Calculated properties

[DFT-PBEsol] tetragonal CdZnTe2 (I-42d): cell volume per atom = 31.0 Å³ per atom
[DFT-PBE] monoclinic ZrTiS4 (Pc): cell volume per atom = 18.9 Å³ per atom